Simulation summary

crystal & theory & remark & result \\
\hline
Nb-terminated Nb2AlC(0001) (211 MAX structure) with an AgMg(110) overlayer & r2SCAN+rVV10 & - & W_sep 3.31 J/m2; effective work of adhesion min(W_sep, 2γ_metal) 2.18 J/m2; Young–Dupré contact angle 0 degrees; film–substrate separation 2.46 Å \\
P63/mmc InSe(0001) on R-3c Al2O3(0001) & r2SCAN+rVV10 & - & W_sep 0.371 J/m2; shortest interfacial contact distance 2.79 Å; interface dipole -0.295 eV \\
hexagonal GaN(0001)A covered by TmIn3(111) & r2SCAN+rVV10 & this method failed a lab check: work of separation & W_sep 3.41 J/m2 \\
ZnSnF6(11-20) covered by Mg2PN3(100) & r2SCAN+rVV10 & - & W_sep 1.43 J/m2; shortest interfacial contact distance 1.86 Å; interface dipole -2.38 eV \\
cubic ZnS(110) covered by RuO2(100) & r2SCAN+rVV10 & this method failed a lab check: work of separation & W_sep 0.621 J/m2 \\
ThO2(111) covered by NaCl(100), lattice match 2 & r2SCAN+rVV10 & - & W_sep 0.355 J/m2; shortest interfacial contact distance 2.49 Å; interface dipole -0.0948 eV \\
Ba3P2O8(0001) covered by NaCl(100) & r2SCAN+rVV10 & - & W_sep 0.275 J/m2; shortest interfacial contact distance 2.57 Å; interface dipole 1.16 eV \\
ZrSe2(0001) covered by ZnO(0001)A & r2SCAN+rVV10 & - & W_sep 1.25 J/m2; shortest interfacial contact distance 1.83 Å; interface dipole -0.542 eV \\
TmNiSb(110) covered by SiC(110) (F-43m) & r2SCAN+rVV10 & - & W_sep 2.67 J/m2; shortest interfacial contact distance 2.03 Å; interface dipole 1.27 eV \\
AgAuF4(100) covered by KMgF3(100) & r2SCAN+rVV10 & - & W_sep 0.551 J/m2; shortest interfacial contact distance 2.03 Å; interface dipole -0.558 eV \\
CaB2O4(001) covered by Ag(110) & r2SCAN+rVV10 & this method failed a lab check: work of separation & W_sep 0.481 J/m2 \\
Fm-3m KBr(100) on P-3m1 AgScSe2(10-10) & r2SCAN+rVV10 & - & W_sep 0.252 J/m2; shortest interfacial contact distance 2.70 Å; interface dipole -1.19 eV \\
MnPS3(001) covered by AlN(10-10) & r2SCAN+rVV10 & - & W_sep 0.459 J/m2; shortest interfacial contact distance 2.98 Å; interface dipole 0.205 eV \\
ScNiBi(110) covered by LiI(100) & r2SCAN+rVV10 & - & W_sep 0.654 J/m2; shortest interfacial contact distance 2.61 Å; interface dipole -1.69 eV \\
V(110) on TiO2(110) (brookite structure) & r2SCAN+rVV10 & this method failed a lab check: a work of adhesion's change between two substrates & W_sep 2.89 J/m2; effective work of adhesion min(W_sep, 2γ_metal) 2.89 J/m2; Young–Dupré contact angle 90.7 degrees \\
Ho2O2Se(01-11) covered by Er2O2Se(01-11) & r2SCAN+rVV10 & - & W_sep 1.87 J/m2; shortest interfacial contact distance 2.24 Å; interface dipole 0.0333 eV \\